Computed values

Sc₂MgO₄ (No. 227) by r²SCAN → computed band gap 4.45 eV
BeZn₂MgO₄ (No. 121) by DD-RSH-CAM with spin-orbit coupling → computed band gap 5.72 eV
ordered Mg₀.₈Cd₀.₂S (No. 160) by HSE → computed band gap 3.35 eV
Al₃AgSb₂Te₂ (No. 115) by DD-RSH-CAM with spin-orbit coupling → computed band gap 1.59 eV